Calculations on a surface Hf atom (bonded to 6 O, and to N of the adsorbate; 0.9 Å below the adsorbate-free surface's top heavy atom) beside the adsorbed product of the step O-H* + O-Hf(NEtMe)3* → (O)2Hf(NEtMe)2* + HNEtMe (earlier: Hf(NEtMe)4 binds at O-H and loses NEtMe as HNEtMe) on hydroxylated monoclinic HfO2(001), with 7.6 bridging OH per nm² (coverage 0.95 per nm²) with HSE06 ΔSCF on r2SCAN+rVV10 geometries (remark: its lab check passed, but had no case like this; its calibration, in a metal, may not carry over; the product may have lower forms; less sure for a transition metal in a compound) yield a core-level Hf 4f7/2 binding energy (from the vacuum level of the adsorbate-free surface, calibrated to one measured line) of 21.34 eV.